compound, symmetry, case, theory, remark, distance between the Ag-Ag neighbours that the load stretches most (at 17.5% tensile strain) [Å], distance between the Ag-Ag neighbours that the load stretches most (at 20% tensile strain) [Å], distance between the Ag-Ag neighbours that the load stretches most (at 22.5% tensile strain) [Å], distance between the Ag-Ag neighbours that the load stretches most (at 25% tensile strain) [Å], distance between the Ag-Ag neighbours that the load stretches most (at 27.5% tensile strain) [Å]
orthorhombic Ag₃Sn, Pmmn, "D0a structure, axes b < c < a, in tension along [001], other stresses relaxed", r²SCAN, past the first instability in r2SCAN, 3.672, 3.760, 3.842, 3.925, 3.990